DFT results

When OsCl5 (P-1) is calculated with r2SCAN+rVV10, the net spin moment is 0.0 μ_B/atom.
When MgBe2N2 (P-3m1) is calculated with r2SCAN, the net spin moment is 0.0 μ_B/atom.
Measurements on CuFeO2 (delafossite, R-3m) find a density of 5.41 g/cm³ (natural mineral). When CuFeO2 (P42/mmc) is calculated with r2SCAN+U, the density ρ is 4.43 g cm⁻³ and the E_hull (compound itself excluded from the hull) is 121 meV per atom.
We ran r2SCAN+DMFT at 600 K, paramagnetic on BaLaTaVO6 (P1) (double counting: following, kelvin: 600) and found that its gap in the paramagnetic DMFT spectral function is 2.5 eV, its largest long-lived local moment along one axis in paramagnetic DMFT is 2.88 Bohr magnetons and its largest instantaneous local magnetic moment along one axis from DMFT is 2.97 Bohr magnetons.
We ran r2SCAN+rVV10 on CuSbTe2 (R-3m) and found that its net spin moment is 0.0 μ_B/atom.
We ran r2SCAN on SrCe5Ni3 (P21/m) and found that its enthalpy of formation is -0.2 eV per atom.
When Mo2O3 (Pbca) is calculated with r2SCAN+U, the modulus of rigidity (G) is 64 GPa and the Young's modulus of elasticity is 173 GPa.
When the (001) surface of WAsBr (Pnma) is calculated with PBEsol, the surface energy γ is 0.0 J/m².
We ran r2SCAN+rVV10 on PbAu2O5 (Cmcm) and found that its maximum local magnetic moment is 0.08 Bohr magnetons, its magnetization is 0.01 T and its unsigned degree of spin polarisation at EF is 68 %.
When SrAu4S3 (P21/m) is calculated with r2SCAN+rVV10, the net spin moment is 0.0 μ_B/atom.
When Fe2Pt3Si (C2/m) is calculated with r2SCAN (remark: the magnetic order is undecided), the net spin moment is 1.1 μ_B/atom.
When the (114) surface of Nb2Mn (I4/mmm) (no spin) is calculated with r2SCAN, the surface energy γ is 2.8 J/m².
When NiIr2O5 (Cm) is calculated with r2SCAN+U, the net spin moment is 0.0 μ_B/atom.
We ran r2SCAN on TaFe3C (P4/mmm) and found that its volume is 12 Å³/atom.
We ran r2SCAN+rVV10 on NbPdS3 (Pm) and found that its volume is 19 Å³/atom.
We ran r2SCAN on CaFeN2 (Fdd2) and found that its net spin moment is 0.0 μ_B/atom.
When Co10SnB3 (Fm-3m) is calculated with r2SCAN, the maximum local magnetic moment is 1.59 Bohr magnetons, the magnetization is 0.93 T, the unsigned degree of spin polarisation at EF is 67 % and the magnetic energy difference ΔE = E_other − EFM (lowest-energy other order) is 45 meV per magnetic atom.
We ran r2SCAN on PtSnO4 (Pmc21) and found that its bulk modulus is 94 GPa.
We ran r2SCAN+rVV10 on Cr2SiOSe4 (Pmma) and found that its density ρ is 4.39 g cm⁻³, its E_hull (compound itself excluded from the hull) is 304 meV per atom, its cohesive energy per atom is 4.13 eV per atom and its density of states at the Fermi level is 0.30 per eV per atom.
We ran r2SCAN+U on ZnFe3(P2O7)2 (P21/c) and found that its energy gain of the most stable altermagnetic configuration over the lowest non-altermagnetic one is -0.3 meV per magnetic atom.
We ran r2SCAN on NbMnC2 (R-3m) and found that its modulus of rigidity (G) is 181 GPa and its Young's modulus of elasticity is 439 GPa.
We ran r2SCAN on In4C (P-1) and found that its volume is 24 Å³/atom.
When Y2Zr2O2N2I3F (Pmmn) is calculated with r2SCAN+rVV10, the modulus of rigidity (G) is 29 GPa and the Young's modulus of elasticity is 72 GPa.
When Ba2Bi2OSe4 (P21/m) is calculated with r2SCAN, the enthalpy of formation is -1.5 eV per atom.